At the DFT-LDA level, CuAu-ordered Ga2PAs shows a density of 4.910 g/cm³ and a mean distance to the nearest neighbour of 2.366 Å.
At the DFT (PBE) level, cubic YTe (F-43m, no. 216) shows a density of 4.445 g/cm³, a mean distance to the nearest neighbour of 2.973 Å, a lattice constant a of 6.865 Å and a shortest distance from Y to another atom of 2.973 Å.
According to DFT (PBEsol), cubic Mg2Pt (Fm-3m, no. 225) has a density of 6.741 g/cm³, a mean distance to the nearest neighbour of 2.691 Å, a lattice constant a of 6.216 Å and a mean distance from the Mg site to its 4 nearest neighbours of 2.691 Å.
According to DFT-LDA, tetragonal Ga2PtRu (P4/mmm, no. 123) has a density of 13.28 g/cm³, a mean distance to the nearest neighbour of 2.584 Å, a lattice constant a of 3.047 Å, a lattice constant c of 5.868 Å and a mean distance from the Pt site to its 14 nearest neighbours of 2.807 Å.
At the DFT (PBEsol) level, tetragonal TaGaSr2O6 (P4/mbm, no. 127) shows a density of 7.098 g/cm³, a mean distance to the nearest neighbour of 2.085 Å, a lattice constant a of 5.510 Å and a lattice constant c of 8.043 Å.
According to DFT (PBE), orthorhombic Pb8MgAu (C222, no. 21) has a density of 10.12 g/cm³, a mean distance to the nearest neighbour of 3.014 Å, a lattice constant a of 7.151 Å, a lattice constant b of 12.01 Å, a lattice constant c of 7.178 Å and a mean distance from the Mg site to its 8 nearest neighbours of 3.141 Å.
At the DFT (r2SCAN) level, tetragonal AlTiBi2O6 (P4/mmm, no. 123) shows a density of 8.513 g/cm³, a mean distance to the nearest neighbour of 2.072 Å, a lattice constant a of 5.437 Å, a lattice constant c of 3.886 Å and a mean distance from the Bi site to its 12 nearest neighbours of 2.728 Å.
According to DFT (PBEsol), tetragonal Pt6FeMn (P4/mmm, no. 123) has a density of 18.45 g/cm³, a mean distance to the nearest neighbour of 2.721 Å, a lattice constant a of 3.864 Å, a lattice constant c of 7.724 Å and a mean distance from the Pt site to its 12 nearest neighbours of 2.732 Å.